DFT (PBE) gives MnZr2Al intermetallic [Fm-3m, cubic] a volume per atom of 18 A^3/atom. r2SCAN+D3(BJ) gives WP2 [I4/mmm] a density of states within about 0.2 eV of the Fermi energy of 0.507 states/eV per atom and a mean magnitude of the group velocity on the Fermi surface of 7.377 10⁵ m/s.